DFT results

MoOCl4 adsorbed on Mo(110) precovered with 5.3 NH per nm², 1.12 nm² cell by rev-vdW-DF2 (remark: the layer rearranges into a higher form than its reference, and a lower one may exist; a pose with a barely broken bond is lower; an adsorbed state may be short-lived; it may split as it lands) => shortest bond from adsorbate Mo to surface Mo 2.52 Å, smallest bond length between Cl of the adsorbate and Mo of the surface 2.56 Å, smallest bond length between O of the adsorbate and Mo of the surface 2.03 Å, longest Mo-Cl bond length in the adsorbate 2.69 Å, adsorbate Mo–O bond length 2.34 Å